DFT results

We ran r2SCAN on Ca2PtCu3Ga4 (space group P-4m2) and found that its ρλ product along the least favorable axis is 32.5 ×10⁻¹⁶ Ω m². When Cu<sub>4</sub>ScSi<sub>2</sub> (space group R-3m) is calculated with r2SCAN, the ρλ product along the least favorable axis is 16.9 ×10⁻¹⁶ Ω m². When YNi4Al8 (space group I4/mmm) is calculated with r2SCAN, the ρλ product along the least favorable axis is 17.4 ×10⁻¹⁶ Ω m². When Cu<sub>3</sub>Se<sub>2</sub>Cl<sub>2</sub> (space group P2/m) is calculated with r2SCAN, the ρλ product along the least favorable axis is 72.6 ×10⁻¹⁶ Ω m² and the degree of spin polarization of the current is -24 %. We ran r2SCAN on Ga<sub>2</sub>Er (space group P6/mmm) and found that its ρλ product along the least favorable axis is 18.1 ×10⁻¹⁶ Ω m². We ran r2SCAN on Mg2Si (space group Pnma) and found that its ρλ product along the least favorable axis is 80.0 ×10⁻¹⁶ Ω m². When Ru<sub>5</sub>Ti<sub>4</sub>Mg (space group P4/mmm) is calculated with r2SCAN, the ρλ product along the least favorable axis is 13.2 ×10⁻¹⁶ Ω m². We ran r2SCAN on La2Mg4CuAu intermetallic (space group Amm2) and found that its ρλ product along the least favorable axis is 23.1 ×10⁻¹⁶ Ω m².